Computed values

Within PBEsol, a thin film exposing the (110) face of IrScYZn (≈10 Å thick, Sc → Zr substitution at the outermost Sc sites) is found to have a workfunction of 3.44 eV. Within PBEsol, the (11-20) facet of Sb2ScY [P-3m1, #164] (film 12.6 angstroms in thickness) is found to have a workfunction of 4.17 eV.